crystal & symmetry & system & functional & remark & result & lab value \\
\hline
GeNiTa(001) slab & Pnma & 10.7 Å thick layer & PBEsol & - & surface energy 2.70 J/m² & - \\
AgITe & C2/m & - & PBEsol & - & volume 30.7 Å³ per atom & - \\
TiRhAs & P31m & - & HSE06 & - & density of states within about 0.4 eV of the Fermi level 0.440 states/eV per atom & - \\
Si$_4$TaW & C2/m & point defect Bi$_\text{Si}$ (next to 5 Si, 4 Ta and 1 W), 1 of 24 replaced & HSE06 & - & substitution energy 3.32 eV & - \\
AgCuGe$_2$Sr & I-4m2 & - & MACE-MPA-0 (machine-learned potential) & - & energy of formation -0.33 eV per atom & - \\
ordered V$_3$Te$_{0.5}$Se$_{1.5}$ & Amm2 & - & vdW-DF3-opt2 & - & density of states within about 0.4 eV of the Fermi level 0.775 states/eV per atom & - \\
Cu$_6$Pt$_5$Zn(001) slab & Immm & 5.7 Å thick layer & r2SCAN+D3(BJ)+SOC & doubtful: it includes the strain energy of another functional's geometry & surface energy 2.43 J/m² & - \\
MoTa$_7$ & R-3m & - & EAM (force field) & without LO-TO splitting & top optical phonon 181 cm⁻¹ & - \\
ilmenite CdO$_3$Sn & - & point defect Ru$_\text{Cd}$, 1 of 8 replaced & r2SCAN & - & lattice constant a 5.477 Å; lattice constant c 14.93 Å; mean distance from the doped site to its 6 nearest neighbours 2.204 Å; change in volume per atom -1.386 % & - \\
AlO$_4$W(100) slab & Cmmm & 15.9 Å thick layer & r2SCAN+SOC & - & work function 7.09 eV & - \\
CoNi2 & - & (0001) film, about 12 Å thick ({111} on the underlying cubic axes), with Cu for the outermost Ni & PBEsol+SOC & - & work function 5.06 eV & - \\
BaSbTl(10-10) slab & P6$_3$mc & 4.2 Å thick layer & HISS & - & ionization potential 3.89 eV & - \\
FeLiO$_6$Pb$_2$ & C2/c & - & PET-OMat-S (machine-learned potential) & not the ground state; without LO-TO splitting & top optical phonon 559 cm⁻¹ & - \\
Zr10Ga3Bi3 & P-62m & - & TM & - & density of states within about 0.4 eV of the Fermi level 0.655 states/eV per atom & - \\
AlMn(110) slab & Pm-3m & 14.4 Å thick layer & HSE12s & - & calculated band gap 0.00 eV & - \\
Al$_3$Ti & I4/mmm & point defect Au$_\text{Al}$ (site 5 of 5), with 2.08% gold & HLE17 & - & density of states within about 0.4 eV of the Fermi level 0.455 states/eV per atom & - \\
In2BiSe3S & C2/m & - & LDA & - & density of states within about 0.4 eV of the Fermi level 0.249 states/eV per atom & - \\
CsCl-type FeSi(110) slab & - & 9.7 Å thick layer & HSE06 & - & density of states within about 0.2 eV of the Fermi level 0.213 states/eV per atom & - \\
TaW & P4/nmm & - & PBEsol & - & density of states within about 0.4 eV of the Fermi level 0.684 states/eV per atom & - \\
Hf2Se3Te & Pm & - & HSE06+D3 & - & volume 27.0 Å³ per atom & - \\
stannite Cu$_2$GeHgS$_4$ & I-42m & - & SCAN0 & - & calculated widest gap near the Fermi level 1.857 eV; calculated gap between filled and empty levels 1.857 eV & Cu2GeHgS4 (high-temperature orthorhombic, Pmn21): band gap = 1.6 eV \\
BaGe$_6$MgN$_6$O$_6$Pb & R3 & - & HSE12s & - & calculated band gap 4.35 eV & - \\
TaSiP & P4/nmm & (100) surface, 6.8 Å film & r2SCAN & - & work function 4.66 eV & - \\
ordered Sc$_{0.25}$Ga$_{0.25}$Al$_{0.5}$N & Cmmm & neutral point defect Al$_\text{Ga}$, 32 atoms per supercell & r2SCAN & - & mean outward shift of the defect site's first shell of neighbours -0.038 Å; largest shift of a host atom 0.039 Å & - \\
In$_4$IrSc$_5$(110) slab & P4/mmm & 4.5 Å thick layer & PBEsol & - & largest spin moment on one atom 0.000 μB & - \\
Co$_3$Ti(100) slab & I4/mmm & 7.1 Å thick layer & r2SCAN & doubtful & density of states within about 0.2 eV of the Fermi level 0.720 states/eV per atom; spin polarisation near the Fermi level -42.04 %; largest spin moment on one atom 1.851 μB & - \\
Rb2K2RhO4 & C2/m & Pt substituting for Rh, 1 in 4 & r2SCAN0 & - & calculated gap between filled and empty levels 2.208 eV; net spin moment of the cell 11 μB; largest spin moment on one atom 1.597 μB & - \\
Mg3Y2Si3N8 & Pm & Sb substituting for Si (site 2 of 2), 1 in 6 & PBEsol & - & substitution energy 5.37 eV & - \\
B$_6$ScV$_2$(10-10) slab & P6/mmm & 13.6 Å thick layer & HSEsol & - & work function 5.62 eV & - \\
Ag$_2$CaSe$_4$Si(100) slab & I222 & 7.0 Å thick layer & PBEsol & doubtful: the cells may differ in a second way, such as a distortion that only some of them made, so their differences needn't come from the stated change & surface energy 0.18 J/m² & - \\
IrLa$_2$Pd & Fm-3m & - & r2SCAN+SOC & doubtful: it includes the strain energy of another functional's geometry & energy of formation -0.74 eV per atom & - \\
CaTiF6 & C2/m & Y substituting for Ca, 1 in 4 & r2SCAN & - & calculated widest gap near the Fermi level 5.151 eV; calculated gap between filled and empty levels 0.000 eV & - \\